First-principles data

DFT-r2SCAN run on Cs3Na2HgF9 (P-3m1) finished: density of states at the Fermi level with spin-orbit coupling = 0.59 per eV per atom
DFT-r2SCAN run on TaSi2 (I4/mmm) finished: density of states at the Fermi level with spin-orbit coupling = 0.25 per eV per atom, SOC-corrected cohesive energy = 5.98 eV atom⁻¹
DFT-r2SCAN run on VRh3Pt2 (Cmmm) finished: density of states at the Fermi level with spin-orbit coupling = 0.86 per eV per atom, SOC-corrected cohesive energy = 5.42 eV atom⁻¹
DFT-r2SCAN run on HfMoCu (P4/nmm) finished: density of states at the Fermi level with spin-orbit coupling = 0.43 per eV per atom
DFT-r2SCAN run on UCTe (P4/nmm) finished: density of states at the Fermi level with spin-orbit coupling = 0.06 per eV per atom
DFT-r2SCAN run on Ba2Pt4AuGe3 (P-4m2) finished: density of states at the Fermi level with spin-orbit coupling = 0.51 per eV per atom
DFT-r2SCAN run on Ti2WSn (P4/mmm) finished: density of states at the Fermi level with spin-orbit coupling = 0.59 per eV per atom
DFT-r2SCAN run on Ni2NbSb (P63/mmc) finished: density of states at the Fermi level with spin-orbit coupling = 0.24 per eV per atom